4-cation-layer (10-10) free-standing slab of La2O3 in the hexagonal P-3m1 phase, indices based on a 3.9 × 3.9 × 6.1 Å unit cell, 2×1 supercell, coverage of 2 HF per 48 Å² on each side
functional: r2SCAN+rVV10
remark: not checked against measurements
E_surf (mean of both faces, relative to the crystal and free HF at 0 K): -0.41 J m-2
ΔE vs. bulk hexagonal (P-3m1) plus isolated HF at 0 K: -154.8 meV per cation

excess Y atom in non-crystalline Ru70Ta30, geometry-optimized from the largest cavities, site average
functional: r²SCAN
remark: not checked against measurements; a learned potential made the glass
incorporation energy with respect to bulk Y: 0.89 eV
solution energy at the saddle point of the lowest-barrier hop, relative to bulk Y: 2.81 eV

hydrolysis of the Ge-Ge bond in Ge(GeH3)(OH)F-GeH3 (a cluster model of germanium) in aqueous solution, pure water, 3 explicit water molecules added, via the associative pathway
functional: ωB97M-V/C-PCM//B3LYP-D4
remark: this method missed its lab check; the change with temperature is unreliable; ωB97M-V's barriers for Ge and SiGe are far above those from measured etch rates
decadic logarithm of the Eyring–Polanyi rate per bond in s⁻¹ at 80 °C in neat water: -9.9
decadic logarithm of the Eyring–Polanyi rate per bond in s⁻¹ at 160 °C in neat water: -7.4

the reaction Si3H8* → SiH3SiHSiH3* + H* on Si-terminated TaSi2(10-12) precovered with 11.8 Si per nm², 1.53 nm² cell
functional: harmonic transition-state theory on RPBE//rev-vdW-DF2
remark: the reactant is unbound in this method, so this means little
base-10 logarithm of the forward reaction rate constant in s⁻¹ at 200 °C: 6.6
base-10 logarithm of the forward reaction rate constant in s⁻¹ at 300 °C: 7.5
base-10 logarithm of the forward reaction rate constant in s⁻¹ at 400 °C: 8.1

monoclinic HfO2(001) between TaN(001) electrodes, added Cl atom (bonded to 1 Ta at 2.48 Å and 2 Hf at 2.52 to 2.56 Å; 2.2 Å into the monoclinic HfO2(001) from the electrode's outer plane) at Cl on O's site (2.2 Å into the monoclinic HfO2(001) from the electrode's outer plane) in a stack
functional: LAK ΔSCF on r2SCAN geometries
remark: atoms' shifts narrowly missed their lab check; one small model of the interface; the stack has a lower, rebuilt form; the oxide's binding energies are probably too high
Cl 2p3/2 BE (vs. E_F, calibrated to one measured line): 201.12 eV

8-formula-unit perovskite SrZrO3 cell containing 1 Sc and 1 Nb in place of Zr atoms, most stable configuration found, fully relaxed (zero stress), space group P-1, a ≤ b ≤ c in pseudocubic setting, single domain, clamped, 0 K
functional: LDA
remark: not checked against measurements
ε_r along c between E = −1 and +1 MV/cm: 36.4
induced polarisation along the c axis at 1 MV/cm: 3.13 μC cm⁻²
stored energy density at 1 MV/cm along the c axis: 1.56 J/cm³

Ti in P63/mmc, Be on Ti's site at the I2 stacking fault on (0001)
functional: r²SCAN
remark: not checked against measurements; this method probably overstates the magnetism
E_seg at the site nearest the fault plane, negative for binding: -0.098 eV
minimum segregation energy among sites near the fault, negative if attractive: -0.112 eV

Al2Pt in Fm-3m, No. 225, CaF2 prototype, tensile axis ∥ [111], constant hydrostatic P = 8 GPa, other σ_ij relaxed, σ = ε = 0 under pressure alone
functional: r²SCAN
remark: past the first instability in r2SCAN
deformation enthalpy at 37.5% elongation: 525.2 meV/atom

individual In adatom at the Au(111) B-step with triangular microfacets
functional: transition-state theory on RPBE with r2SCAN+rVV10's prefactor
remark: the same calculation in r2SCAN+rVV10 missed its lab check on barriers
hop frequency per pathway for crossing the descending step at 25 °C: 5e+09 s⁻¹
hop frequency per pathway for crossing the descending step at 100 °C: 1.4e+10 s⁻¹

In-Ga-Zn oxide (amorphous, 3:2:1 metal atomic ratio), Ga atom (bonded to 4 O at 1.85 to 1.88 Å), defect-free quenched configuration #6
functional: HSE06 on r2SCAN geometries
remark: such values missed their lab check; a learned potential made the glass
⁷¹Ga C_Q: 11.4 MHz

SiI-elimination step cyclo[CH(SiI)CHCHCHCH]* → (Cp)* + SiI* on a Mo/Si-terminated tetragonal MoSi2(110) slab
functional: optB88-vdW//rev-vdW-DF2
remark: not checked against measurements
reaction energy relative to isolated adsorbed species, without coadsorbate interactions: 0.28 eV

wurtzite GaN, In–vacancy defect pair (In_Ga–V_Ga), charge -2, spin 1/2, about Cs symmetry, nucleus: Ga with 4 N at 1.90 to 1.97 Å, 1.9 Å from the atom with the most spin, mean of 2 alike
functional: HSE06
⁶⁹Ga quadrupole coupling constant: 16.6 MHz
electric field gradient asymmetry parameter: 0.25
atomic spin population (Voronoi partitioning): -0.004 electrons
net s-electron spin within the atom's projector augmented-wave sphere: -0.005 electrons
p-orbital spin population in the atom's PAW sphere: -0.011 electrons
integrated d spin density inside the atomic PAW sphere: 0.009 electrons